Simulation summary

formula  space group  system  method  remark  result
BeBi₃PS₄  P-43m  -  revTPSS  doubtful  directional harmonic mean hole mass ⟨1/m_h*⟩⁻¹ 0.445 m₀
tin cadmium mercury selenide SnCdHgSe₃  P3m1  -  r2SCAN  -  directional harmonic mean hole mass ⟨1/m_h*⟩⁻¹ 0.572 m₀
hafnium zirconium sulfide HfZrS₄  -  nanosheet, uniaxial strain of +1% in the sheet plane, transverse to the shortest primitive vector  optB88-vdW  -  directional harmonic mean hole mass ⟨1/m_h*⟩⁻¹ 0.257 m₀; energy difference ΔE with respect to the unstrained lattice 0.964 meV atom⁻¹; 2D uniaxial stress σ (positive in tension) 0.803 N/m
yttrium aluminum oxide YAlO₃  P3m1  -  PBE+U  -  directional harmonic mean hole mass ⟨1/m_h*⟩⁻¹ 1.325 m₀